First-principles data

Formula & Case & Method & Remark & Total spin moment m$_{s}$ of the cell [μB] & Largest atomic spin magnetic moment [μB] \\
\hline
Ti$_{3}$SnS$_{8}$ & Nb-on-Ti substitution in a sheet, substituted fraction x = 1/9 & r2SCAN+rVV10 & doubtful & 0.500 & 0.175 \\
α-gallium trifluoride & neutral interstitial Cu, supercell of 32 atoms & r²SCAN & doubtful & 0.403 & 0.010 \\